1. Pb3SnTe4 in Pm-3m: r²SCAN+rVV10 bulk modulus 45 GPa
2. In1 Pr2 Pt2 (201) surface in P4/mbm: PBEsol surface energy 1.03 J/m²
3. defect chalcopyrite ZnAl<sub>2</sub>Te<sub>4</sub>: G0W0 with spin-orbit coupling computed band gap 2.68 eV
4. Ca1 O4 Y2 in Fd-3m: HSE06 computed least direct gap 5.93 eV, computed band gap with spin-orbit coupling 5.81 eV
5. BiAlO3 in Pcca: r²SCAN lattice thermal conductivity in its best direction at 300 K by the Boltzmann equation in r2SCAN 5.85 W/(m K)
6. Al1 Re1 Sc1 in Imma: r²SCAN, from the optical spectrum plasma energy of the free electrons 4.74 eV
7. ZrSiTe4 in Cmc21: r²SCAN+rVV10 lattice thermal conductivity along a at 300 K by the Boltzmann equation in r2SCAN 8.66 W/(m K), lattice thermal conductivity along b at 300 K by the Boltzmann equation in r2SCAN 1.17 W/(m K), lattice thermal conductivity along c at 300 K by the Boltzmann equation in r2SCAN 3.04 W/(m K), free path beyond which half of the heat is carried at 300 K by the Boltzmann equation in r2SCAN 52.4 nm, mean lattice thermal conductivity with one isotope of each element at 300 K by the Boltzmann equation in r2SCAN 4.43 W/(m K), share of the heat-carrying phonons' scattering that is by four-phonon collisions at 300 K by the Boltzmann equation in r2SCAN 5.0 %
8. Mo2Si in Fddd: r²SCAN bulk modulus 261 GPa